## 4H-SiC (#186), Sc_Si–Si_C, 4H polytype, charge state 0, C_3v symmetry
RPBE at r2SCAN's lattice results
mean distance from Si to 3 Si neighbours (for the defect's Si): 2.175 Å